- Y3PdAg2 (P4/mmm), at 0.5 GPa: r²SCAN+SOC calculated E_gap 0.00 eV